{"compound": "germanium vacancy (V_Ge) in the vicinity of the Ge(001)-Al2O3 interface", "system": "Al2O3/Ge(001) interface 1 at the upper face of the Ge, 4.7 Å deep in Ge, site with Ge coordination number 4", "method": "HSE06", "remark": "one site in one model; not converged with the cell's size; this method missed its lab check", "(-2/-3) charge transition level above the Ge VBM [eV]": 0.56, "energy from the -2/-3 defect level up to the conduction band minimum of germanium [eV]": 0.11, "thermodynamic transition level ε(-2/-3) relative to the valence band maximum of amorphous Al2O3 [eV]": 2.84, "E_c − E(-2/-3), amorphous Al2O3 [eV]": 2.60}
{"compound": "a Ge dangling bond (backed by two Ge and one O) with Sb in place of the Ge near the interface of HfO2 on Ge(001)", "system": "0.3 Å into the Ge from interface 2, the lower (001) face of Ge against HfO2", "method": "TASK", "remark": "one site in one model; the same calculation in HSE06 missed its lab check", "(0/-1) charge transition level above the Ge VBM [eV]": 0.60}
{"compound": "V_O near the GeO2/Ge(001) interface", "system": "site in the amorphous GeO2 film, 2.7 Å off interface 1, CN = 2 (Ge)", "method": "HISS", "remark": "one site in one model; one charge is only metastable; includes a wider rearrangement of the stack; the carrier is trapped on other atoms nearby; its rebonding leaves an atom further out short of a bond; a charge may be bound only by the small cell; the same calculation in HSE06 missed its lab check", "(0/-1) charge transition level above the Ge VBM [eV]": 1.25}
{"compound": "germanium vacancy (V_Ge) in the vicinity of the Ge(001)-SiO2 interface", "system": "0.8 Å into the Ge from interface 1, at a site bonded to 2 Ge + 2 O", "method": "r2SCAN", "remark": "one site in one model; one charge is only metastable; the defect moves or rebonds away from this site; includes a wider rearrangement of the stack; the carrier is trapped on other atoms nearby; not converged with the cell's size; the same calculation in HSE06 missed its lab check", "(-1/-3) charge transition level above the Ge VBM [eV]": 0.31}